At the HSE06 level, the (100) surface of Sc2Ga3AlN6 (space group C2/m) (4.5 Å film) shows a surface energy per unit area of 2.5 J/m².